r2SCAN's bands fitted to HSE06's (with spin-orbit coupling) gives TaCu3Po4 (No. 215) (temperature: 600, bands: hse06, carriers: electrons, doping: 19) a HSE06 band gap of the underlying bands, including spin–orbit coupling of 1.08 eV. HSE06+D3 predicts that InSeCl (Pnnm) has a ΔEf of -0.9 eV per atom. r2SCAN+rVV10 gives the (10-11) surface of Sc2BiTe (P-6m2) an E_surf of 1.0 J/m2. Experimentally, NiS (R3m) has a formation enthalpy of -82 kJ/mol (millerite, 298.15 K). DFT-r2SCAN gives beta-nickel monosulfide a ΔEf of -0.5 eV per atom.